Ga2AlInAs3Sb (space group No. 8) was studied in PET-MAD-S 1.6 (machine-learned potential), where its ΔE_mix vs. Cmm2 Ga2Al2As3Sb and Cmm2 Ga2In2As3Sb equals 5.819 meV per atom.